Simulation summary

formula; space group; case; theory; result
O8SnTi3; Immm, orthorhombic; -; DFT-r2SCAN; magnetic moment 0.0 μB/atom
ScZrSn; P63/mmc; -; DFT-r2SCAN; "root-mean-square Fermi velocity 3.12 10⁵ m/s; plasma frequency along a 2.56 eV; plasma frequency along b 2.56 eV; plasma frequency along c 4.65 eV"
MgHgSi2P4; I-4; -; DFT-r2SCAN; "lattice thermal conductivity along a at 300 K by the Boltzmann equation in r2SCAN 7.29 W/(m K); lattice thermal conductivity along b at 300 K by the Boltzmann equation in r2SCAN 7.29 W/(m K); lattice thermal conductivity along c at 300 K by the Boltzmann equation in r2SCAN 7.21 W/(m K); free path beyond which half of the heat is carried at 300 K by the Boltzmann equation in r2SCAN 207.0 nm; mean lattice thermal conductivity with one isotope of each element at 300 K by the Boltzmann equation in r2SCAN 7.36 W/(m K); share of the heat-carrying phonons' scattering that is by four-phonon collisions at 300 K by the Boltzmann equation in r2SCAN 14.2 %"
Au2Se4SiSr(001) surface; I222, orthorhombic; -; r2SCAN+rVV10; ionization potential 5.8 eV
As2K2S6Sn; P-3, trigonal; -; DFT-HSE06; "complexity factor of the electrons in HSE06 1.1; electron mass in HSE06, in the lightest direction 0.37 mₑ; electron mass in HSE06, in the heaviest direction 1.03 mₑ; least vertical distance from the electrons' band to the next, near its edge, in HSE06 1.56 eV; assured complexity factor of the electrons in HSE06 1.1; assured density-of-states mass of the electrons in HSE06 0.50 mₑ"
Ru3Os; P63/mmc; (20-21) surface; DFT-r2SCAN; work function 5.0 eV
AlFe2Sc6; Immm, orthorhombic; -; DFT-r2SCAN; formation energy -0.1 eV/atom
Al2CuNTi3; Fd-3m, cubic; -; DFT-r2SCAN; magnetic moment 0.0 μB/atom
Cu2MgSnTe4; I-42m, tetragonal; temperature: 900, bands: hse06, carriers: electrons, doping: 19; r2SCAN's bands fitted to HSE06's (with spin-orbit coupling); band gap of the bands used, in HSE06 with spin-orbit coupling 0.75 eV
AsNaZn; Pnma, orthorhombic; -; DFT-HSE06; volume 20 Å³/atom
CoO5Ti2; Cmcm, orthorhombic; compare: mixture; RPBE; "volume in RPBE 11.91 Å³ per atom; formation energy in RPBE -2.317 eV per atom; largest moment on an atom in RPBE 2.40 μB"
RbSrNb2O6; P4/mmm; -; DFT-r2SCAN; "spin polarisation of the current, negative for the minority spin 0.00 %; lowest plasma frequency of any direction 3.61 eV; highest plasma frequency of any direction 3.68 eV; resistivity times mean free path 21.3 10⁻¹⁶ Ω m²; resistivity times mean free path, along the best axis 21.3 10⁻¹⁶ Ω m²; resistivity times mean free path, along the worst axis 21.4 10⁻¹⁶ Ω m²"
Sc3In5O12; Ia-3d; -; DFT-HSE06; calculated band gap 3.3 eV
CTiV2; Cmcm, orthorhombic; -; r2SCAN, from the Fermi surface; mean plasma frequency 3.29 eV
Ag3SeTe; R32, rhombohedral; -; DFT-HSE06; calculated band gap 0.0 eV
petedunnite (CaO6Si2Zn); C2/c, monoclinic; -; DFT-r2SCAN; "electronic permittivity 3.06; lowest optical vibration at Γ 107 cm⁻¹; highest vibration at Γ, with the longitudinal shift 1124 cm⁻¹"